Computed values

formula  space group  case  method  remark  result  experimental value
CuPt-ordered In2PAs  -  Ge dopant on an In site (GeIn) (next to 3 As and 1 P), 1 of 14 replaced  DFT-r2SCAN  -  lattice constant a 4.241 Å; lattice constant c 20.77 Å; mean distance from the doped site to its 4 nearest neighbours 2.488 Å; change in volume per atom -0.436 %  -
HgCdSSe  P3m1  -  DFT-PBE  -  bulk modulus 47 GPa  -
Y2Be3As4  P-6m2  -  WC  -  formation energy -0.50 eV per atom  -
Mg2Cd2HgS5  R3m  (11-20) surface, 6.1 Å film  PET-MAD-S 1.6 (machine-learned potential)  -  surface energy 0.53 J/m²  -
PbCdNa2  F-43m  neutral Cd vacancy defect (VCd), pure-element reservoirs, 32-atom supercell  PBE+D3(BJ)  doubtful: it includes the strain energy of another functional's geometry  formation energy 0.94 eV  -
FeSb (10-10)  P6_3/mmc  13.7 Å thick film  DFT-PBEsol  -  net magnetic moment 0.72 μB per atom  -
GeSiCSn (11-20)  P3m1  5.6 Å thick film  DFT-PBE  -  work function 5.01 eV  -
wurtzite AlN (10-10)  -  8.1 Å thick film  r2SCAN+D3(BJ)  -  ionization potential 5.80 eV  AlN (P63mc): ionisation energy = 9.5 eV (air-exposed epitaxial film, unchanged after sputter and anneal, synchrotron ARUPS)